Calculated properties

## PtAu2Cu4 (I4/mmm)
PBEsol results
density of states within about 0.4 eV of the Fermi energy: 0.339 states/eV per atom

## Ge3Ir4La2Si (C222)
r2SCAN results
density of states within about 0.4 eV of the Fermi energy: 0.496 states/eV per atom